Task: estimate the DFT (r2SCAN) result for the Sc-Co-Ga compound Sc$_{3}$Co$_{2}$Ga (space group #123) (-1.2% uniaxial deformation along [001]).
Answer: minimum optical phonon frequency ω$_{min}$ at the Γ point (imaginary modes negative) 110.5 cm^-1

Task: estimate the DFT (PBEsol) result for titanium platinum indium antimonide (Ti$_{2}$Pt$_{2}$InSb) (space group #122).
Answer: single-crystal elastic constant C33 207.8 GPa, single-crystal elastic constant C44 65.01 GPa, Poisson's ratio ν$_{H}$ in the Hill approximation 0.330, longitudinal sound velocity v$_{l}$ (polycrystalline) 4.663 km s⁻¹, isotropic aggregate V$_{S}$ 2.347 km s⁻¹ and Θ$_{D}$ (elastic) 291.3 K